Computed values

cyclo[C(CH3)CH2CH2CHCH](ads) → MeCpH(ads) + H(ads) on iridium(100), MeCpH: 1-methylcyclopentadiene by harmonic transition-state theory on r²SCAN+rVV10//rev-vdW-DF2 (remark: the same calculation in rev-vdW-DF2 missed its lab check on barriers) => log10 k_fwd (s⁻¹) at 200 °C 13.0, log10 k_fwd (s⁻¹) at 300 °C 13.1, log10 k_fwd (s⁻¹) at 400 °C 13.1, lg(k_rev/s⁻¹) at 300 °C, site-normalised, unit coverages 3.8
formation of NH2* and H* from NH3* on the Al/Co-terminated CoAl(110) slab with Al(CH3) preadsorbed at a surface density of 6.6 nm⁻², 0.91 nm² of surface per periodic cell by harmonic transition-state theory on r²SCAN+rVV10//rev-vdW-DF2 (remark: the same calculation in rev-vdW-DF2 missed its lab check on clean surfaces' barriers; the layer rearranges into a higher form than its reference, and a lower one may exist; the slab's lower magnetic state isn't used) => log10 k_fwd (s⁻¹) at 200 °C 4.3, log10 k_fwd (s⁻¹) at 300 °C 5.8, log10 k_fwd (s⁻¹) at 400 °C 6.8, lg(k_rev/s⁻¹) at 300 °C, site-normalised, unit coverages 2.1, log10 of the reactive sticking coefficient at 300 °C, neglecting site blocking by the layer -7.0
reaction Ru(CH3)Cp(CO)2* → Ru(CH2)Cp(CO)2* + H* on Ru(0001) precovered with 6.3 CH3 per nm², 1.59 nm² of surface per periodic cell by harmonic transition-state theory on optB88-vdW//rev-vdW-DF2 (remark: the same calculation in rev-vdW-DF2 missed its lab check on clean surfaces' barriers; the layer rearranges into a higher form than its reference, and a lower one may exist; the barrier may be too high, as the path starts above the reactants' lowest state; the search may have missed a lower arrangement of the layer; may be too fast, as any rise to the separated fragments isn't counted) => log10 k_fwd (s⁻¹) at 200 °C 6.9, log10 k_fwd (s⁻¹) at 300 °C 7.9, log10 k_fwd (s⁻¹) at 400 °C 8.7
the reaction CH3OH* → CH3O* + H* on Mo(110) precovered with 5.3 Cl per nm², 1.12 nm² cell by harmonic transition-state theory on rev-vdW-DF2 (remark: this method missed its lab check on clean surfaces' barriers; the layer rearranges into a higher form than its reference, and a lower one may exist) => log10 k_fwd (s⁻¹) at 200 °C 9.8, log10 k_fwd (s⁻¹) at 300 °C 10.4, log10 k_fwd (s⁻¹) at 400 °C 10.8, lg(k_rev/s⁻¹) at 300 °C, site-normalised, unit coverages -0.2
reaction NiCp2* → Ni(cyclo[CCHCHCHCH])(Cp)* + H* on Ni/Si-terminated NiSi(010) (axes b < a < c) by harmonic transition-state theory on optB88-vdW//rev-vdW-DF2 (remark: the same calculation in rev-vdW-DF2 missed its lab check on barriers) => log10 k_fwd (s⁻¹) at 200 °C 5.3, log10 k_fwd (s⁻¹) at 300 °C 6.7, log10 k_fwd (s⁻¹) at 400 °C 7.7, log10 of the reactive sticking probability at 300 °C 0.0
Hf(N(CH3)2)4(NH3)(ads) → Hf(N(CH3)2)4(ads) + NH3(ads) on the Hf/N-terminated HfN(100) surface by harmonic transition-state theory on RPBE//rev-vdW-DF2 => log10 k_fwd (s⁻¹) at 200 °C 12.4, log10 k_fwd (s⁻¹) at 300 °C 12.8, log10 k_fwd (s⁻¹) at 400 °C 13.0, lg(k_rev/s⁻¹) at 300 °C, site-normalised, unit coverages 1.9
reaction Ru(acac)2(CO)2* → Ru(acac)(CO)2* + acac* on Al-terminated RuAl(100) precovered with 11.2 H per nm², 1.61 nm² cell, acac: acetylacetonate by harmonic transition-state theory on optB88-vdW//rev-vdW-DF2 (remark: the same calculation in rev-vdW-DF2 missed its lab check on clean surfaces' barriers; the saddle is mainly another motion than the bond's breaking; may be too fast, as any rise to the separated fragments isn't counted) => log10 k_fwd (s⁻¹) at 200 °C 7.0, log10 k_fwd (s⁻¹) at 300 °C 8.1, log10 k_fwd (s⁻¹) at 400 °C 8.8
reaction Mo(cyclo[CCHCHCHCHCH])(C6H6)* → Mo(C6H6)* + cyclo[CCHCHCHCHCH]* on Mo/Si-terminated tetragonal MoSi2(110) by harmonic transition-state theory on r²SCAN+rVV10//rev-vdW-DF2 (remark: the same calculation in rev-vdW-DF2 missed its lab check on barriers) => log10 k_fwd (s⁻¹) at 200 °C 4.3, log10 k_fwd (s⁻¹) at 300 °C 5.8, log10 k_fwd (s⁻¹) at 400 °C 6.9, lg(k_rev/s⁻¹) at 300 °C, site-normalised, unit coverages 5.2